| compound | symmetry | case | theory | remark | result |
|---|---|---|---|---|---|
| HfSnS4 | P-3m1, #164 | - | LDA (VWN) | - | hole effective mass (harmonic mean over directions) 0.770 m0 |
| LiLaSb2O7 | I-4m2, #119 | -3% biaxial strain in the (001) plane | vdW-DF-cx | - | computed band gap Eg 0.43 eV |
| Cu2MgMn3O8 | R-3m, #166 | - | LDA+U | - | largest on-site spin moment 3.244 μB |
| CuGeO2 | P4/nmm, #129 | - | rev-vdW-DF2 | - | D_calc 5.202 g/cm^3; mean nearest-neighbour (NN) spacing 1.968 Å; a-axis lattice constant 3.742 Å; c-axis length 7.669 Å; average nearest-neighbor distance at the 4-coordinate Cu site 1.914 Å |
| TaMoO4 | Cmmm, #65 | - | revPBE | doubtful: the cell isn't fully relaxed | density of states within about 0.2 eV of the Fermi energy 0.432 states/eV per atom; DOS spin polarization near EF 9.12 %; largest on-site spin moment 1.152 μB |
| NbSiC2 | P3m1, #156 | +1.5% uniaxial strain along [1-100] | DFT (PBEsol) | - | density of states within about 0.4 eV of the Fermi energy 0.406 states/eV per atom; E_strain 2.301 meV atom⁻¹; tension-positive uniaxial stress 4.326 GPa |
| MoSnS3Se | P3m1 | on the lattice of MoReS3Se | DFT-LDA | - | density of states within about 0.4 eV of the Fermi energy 0.287 states/eV per atom |
| HfMoN2 | P-6m2, #187 | - | vdW-DF-cx | - | bulk elastic modulus 307 GPa |